Computed values

Ni2Al3 (P-3m1), one N atom captured by the Al monovacancy, most stable of the nonequivalent Al vacancy sites, N neighboring 4 Al, one Ni displaced from its regular site to a lattice site of Al by DFT-r2SCAN (remark: not checked against measurements; the lowest interstitial has a host atom off its site, which may take a high barrier to reach; in the undisturbed crystal it would dissolve less, bind to vacancies more strongly and perhaps move faster; includes the vacancy's move to another kind of site) -> ZPE-uncorrected E_bind(N_i–vacancy) with attraction taken as positive 0.89 eV, vacancy trapping energy of interstitial nitrogen with zero-point correction (positive when trapping is favorable) 0.89 eV